Calculated properties

## half-Heusler MgPtSb (F-43m)
r²SCAN+SOC + Boltzmann transport results
remark: the same calculation in r2SCAN missed its lab check
λ_mfp at 295 K, from ρλ/ρ_e-ph: 10.4 nm
electronic mean free path at 295 K, weighted by contribution to the current: 11.0 nm

## B11 TiCu
r²SCAN + Boltzmann transport results
remark: this method missed its lab check
electron mean free path λ along a at 295 K, from the ρλ product and the phonon-limited resistivity: 6.01 nm
c-axis electron mean free path at 295 K, ρλ/ρ_ph: 6.24 nm
a-axis electron mean free path at 295 K (current-weighted average): 6.38 nm
c-axis electron mean free path at 295 K (current-weighted average): 6.29 nm

## fluorite-type PtGa2 (Fm-3m, no. 225)
r²SCAN + Boltzmann transport results
remark: this method missed its lab check
λ_mfp at 295 K, from ρλ/ρ_e-ph: 7.60 nm
electronic mean free path at 295 K, weighted by contribution to the current: 8.15 nm

## Ni2Ga3 (P-3m1)
PBEsol + Boltzmann transport results
remark: the same calculation in r2SCAN missed its lab check
electron mean free path λ along a at 295 K, from the ρλ product and the phonon-limited resistivity: 17.8 nm
c-axis electron mean free path at 295 K, ρλ/ρ_ph: 19.2 nm
a-axis electron mean free path at 295 K (current-weighted average): 19.0 nm
c-axis electron mean free path at 295 K (current-weighted average): 20.7 nm

## SrAu5 (P6/mmm, no. 191)
r²SCAN + Boltzmann transport results
remark: this method missed its lab check
electron mean free path λ along a at 295 K, from the ρλ product and the phonon-limited resistivity: 7.36 nm
c-axis electron mean free path at 295 K, ρλ/ρ_ph: 10.3 nm
a-axis electron mean free path at 295 K (current-weighted average): 8.40 nm
c-axis electron mean free path at 295 K (current-weighted average): 10.6 nm

## rock-salt TiN (Fm-3m, no. 225)
r²SCAN + Boltzmann transport results
remark: this method missed its lab check; the mean free path is too short for Boltzmann transport to be reliable
λ_mfp at 295 K, from ρλ/ρ_e-ph: 3.66 nm
electronic mean free path at 295 K, weighted by contribution to the current: 3.82 nm

## 211 MAX phase V2AlC
PBEsol + Boltzmann transport results
remark: the same calculation in r2SCAN missed its lab check
electron mean free path λ along a at 295 K, from the ρλ product and the phonon-limited resistivity: 7.70 nm
c-axis electron mean free path at 295 K, ρλ/ρ_ph: 6.27 nm
a-axis electron mean free path at 295 K (current-weighted average): 8.81 nm
c-axis electron mean free path at 295 K (current-weighted average): 7.08 nm

## LiRuIn2 (Fm-3m, no. 225)
r²SCAN + Boltzmann transport results
remark: this method missed its lab check
λ_mfp at 295 K, from ρλ/ρ_e-ph: 8.81 nm
electronic mean free path at 295 K, weighted by contribution to the current: 9.62 nm

## Re3N (P-6m2, no. 187)
r²SCAN+SOC + Boltzmann transport results
remark: the same calculation in r2SCAN missed its lab check
electron mean free path λ along a at 295 K, from the ρλ product and the phonon-limited resistivity: 5.91 nm
c-axis electron mean free path at 295 K, ρλ/ρ_ph: 5.39 nm
a-axis electron mean free path at 295 K (current-weighted average): 6.54 nm
c-axis electron mean free path at 295 K (current-weighted average): 5.69 nm

## SrNi3Ge2 (P6_3/mmc, no. 194)
PBEsol + Boltzmann transport results
remark: the same calculation in r2SCAN missed its lab check
electron mean free path λ along a at 295 K, from the ρλ product and the phonon-limited resistivity: 9.29 nm
c-axis electron mean free path at 295 K, ρλ/ρ_ph: 4.97 nm
a-axis electron mean free path at 295 K (current-weighted average): 9.74 nm
c-axis electron mean free path at 295 K (current-weighted average): 6.95 nm

## B20 RhSi (P2_13, no. 198)
PBEsol + Boltzmann transport results
remark: the same calculation in r2SCAN missed its lab check
λ_mfp at 295 K, from ρλ/ρ_e-ph: 11.7 nm
electronic mean free path at 295 K, weighted by contribution to the current: 16.0 nm

## YNi2Si2 (I4/mmm, no. 139)
RPBE + Boltzmann transport results
remark: the same calculation in r2SCAN missed its lab check
electron mean free path λ along a at 295 K, from the ρλ product and the phonon-limited resistivity: 5.50 nm
c-axis electron mean free path at 295 K, ρλ/ρ_ph: 6.73 nm
a-axis electron mean free path at 295 K (current-weighted average): 6.62 nm
c-axis electron mean free path at 295 K (current-weighted average): 7.59 nm

## TaPd2 (Immm)
r²SCAN + Boltzmann transport results
remark: this method missed its lab check; the phonons aren't converged
electron mean free path λ along a at 295 K, from the ρλ product and the phonon-limited resistivity: 5.42 nm
b-axis electron mean free path at 295 K, ρλ/ρ_ph: 6.76 nm
c-axis electron mean free path at 295 K, ρλ/ρ_ph: 6.33 nm
a-axis electron mean free path at 295 K (current-weighted average): 8.07 nm
λ_e along b (current-weighted, T = 295 K): 7.91 nm
c-axis electron mean free path at 295 K (current-weighted average): 8.39 nm

## Pd3In (Pm-3m, no. 221)
PBEsol + Boltzmann transport results
remark: the same calculation in r2SCAN missed its lab check
λ_mfp at 295 K, from ρλ/ρ_e-ph: 9.16 nm
electronic mean free path at 295 K, weighted by contribution to the current: 11.9 nm

## RhZn (Pm-3m, no. 221)
RPBE + Boltzmann transport results
remark: the same calculation in r2SCAN missed its lab check
λ_mfp at 295 K, from ρλ/ρ_e-ph: 13.5 nm
electronic mean free path at 295 K, weighted by contribution to the current: 15.2 nm

## rock-salt TiC
r²SCAN + Boltzmann transport results
remark: this method missed its lab check
λ_mfp at 295 K, from ρλ/ρ_e-ph: 20.3 nm
electronic mean free path at 295 K, weighted by contribution to the current: 23.5 nm

## LuPdIn (P-62m, no. 189)
r²SCAN + Boltzmann transport results
remark: this method missed its lab check; the phonons aren't converged
electron mean free path λ along a at 295 K, from the ρλ product and the phonon-limited resistivity: 4.02 nm
c-axis electron mean free path at 295 K, ρλ/ρ_ph: 3.59 nm
a-axis electron mean free path at 295 K (current-weighted average): 5.30 nm
c-axis electron mean free path at 295 K (current-weighted average): 4.21 nm

## PtCu3 (Pm-3m, no. 221)
r²SCAN + Boltzmann transport results
remark: this method missed its lab check
λ_mfp at 295 K, from ρλ/ρ_e-ph: 28.0 nm
electronic mean free path at 295 K, weighted by contribution to the current: 30.9 nm

## CrB-type ScSi (Cmcm)
r²SCAN + Boltzmann transport results
remark: this method missed its lab check
electron mean free path λ along a at 295 K, from the ρλ product and the phonon-limited resistivity: 8.88 nm
b-axis electron mean free path at 295 K, ρλ/ρ_ph: 10.1 nm
c-axis electron mean free path at 295 K, ρλ/ρ_ph: 8.01 nm
a-axis electron mean free path at 295 K (current-weighted average): 9.15 nm
λ_e along b (current-weighted, T = 295 K): 10.4 nm
c-axis electron mean free path at 295 K (current-weighted average): 8.62 nm

## face-centered cubic Pb
PBEsol + Boltzmann transport results
remark: the lattice has imaginary phonons at 295 K in one or more functionals
λ_mfp at 295 K, from ρλ/ρ_e-ph: 7.22 nm
electronic mean free path at 295 K, weighted by contribution to the current: 8.00 nm

## Al4Ca (I4/mmm, no. 139)
r²SCAN + Boltzmann transport results
remark: this method missed its lab check
electron mean free path λ along a at 295 K, from the ρλ product and the phonon-limited resistivity: 8.54 nm
c-axis electron mean free path at 295 K, ρλ/ρ_ph: 8.12 nm
a-axis electron mean free path at 295 K (current-weighted average): 9.52 nm
c-axis electron mean free path at 295 K (current-weighted average): 8.44 nm

## Sc2RuIn (P4/mmm, no. 123)
PBEsol + Boltzmann transport results
remark: the same calculation in r2SCAN missed its lab check
electron mean free path λ along a at 295 K, from the ρλ product and the phonon-limited resistivity: 12.5 nm
c-axis electron mean free path at 295 K, ρλ/ρ_ph: 12.2 nm
a-axis electron mean free path at 295 K (current-weighted average): 13.8 nm
c-axis electron mean free path at 295 K (current-weighted average): 12.5 nm

## WRh3 (P6_3/mmc, no. 194)
RPBE + Boltzmann transport results
remark: the same calculation in r2SCAN missed its lab check
electron mean free path λ along a at 295 K, from the ρλ product and the phonon-limited resistivity: 4.85 nm
c-axis electron mean free path at 295 K, ρλ/ρ_ph: 4.19 nm
a-axis electron mean free path at 295 K (current-weighted average): 6.70 nm
c-axis electron mean free path at 295 K (current-weighted average): 5.60 nm

## rock-salt TaC (Fm-3m, no. 225)
r²SCAN+SOC + Boltzmann transport results
remark: the same calculation in r2SCAN missed its lab check; the phonons aren't converged; the mean free path is too short for Boltzmann transport to be reliable
λ_mfp at 295 K, from ρλ/ρ_e-ph: 3.16 nm
electronic mean free path at 295 K, weighted by contribution to the current: 3.33 nm